Computed values

TaNbC2 (P-6m2); PET-OMAD-S (machine-learned potential); bulk modulus 240 GPa
Sn3Ge4Se4Te3 (R3m); SevenNet-0 (machine-learned potential); bulk modulus 34 GPa
Ba2ZrTiO6 (P4/mmm); PBE; bulk modulus 153 GPa
ZrGeO4 (Cmmm); MACE-MPA-0 (machine-learned potential); bulk modulus 196 GPa [experimental value: ZrGeO4 (I41/a): bulk modulus = 238 GPa]
MnO2 (Fd-3m); PBE; bulk modulus 105 GPa [experimental value: MnO2 (phase not stated): bulk modulus = 340 GPa (polycrystal, adiabatic, Birch-Murnaghan fit, initial density 4.31 g/cm3, shock-wave Hugoniot)]
cubic perovskite SrNbO3 (Pm-3m); PBE; bulk modulus 174 GPa
InAlO3 (R-3c); PBE; bulk modulus 180 GPa
rhombohedral RbLuAsI (R3m); PBEsol; bulk modulus 29 GPa